According to LAK, monoclinic FeCoB (iron cobalt boride) (No. 8) has an electronic density of states near the Fermi level (within about 0.4 eV) of 0.470 states/eV per atom, a spin polarisation of the electronic states near the Fermi level of -50.31 % and a highest spin magnetic moment among all atomic sites of 2.624 μ_B.